compound & symmetry & case & method & result \\
\hline
NbTi2CN2 & P-3m1 & (10-10) surface, 5.3 Å thick & PBE & computed band gap 0.00 eV \\
ordered PdGe0.5Si0.5 & P21/m & silicon-site zinc, Zn doping level: 25% & PBEsol & lattice constant a 5.707 Å; lattice constant b 3.381 Å; lattice constant c 6.296 Å; mean distance from the doped site to its 8 nearest neighbours 2.641 Å; change in volume per atom -0.046 % \\